According to LDA, PbNi2Sn2O7 (I4/mmm) (on the lattice of BaNi2Sn2O7) has a computed band gap of 0.00 eV.

According to r2SCAN+SOC, NbPt (P4/mmm) has a density of states N(E) averaged over approximately EF ± 0.2 eV of 0.554 states/eV per atom and a Fermi-surface average of vF of 6.296 10⁵ m/s.

At the RPA@r2SCAN level, rhombohedral ScCuO2 shows a heat of formation of -2.64 eV per atom.

At the GGA-PBEsol level, ZnIn2S2TeSe (P1) shows an effective mass of electrons of 0.13 m0.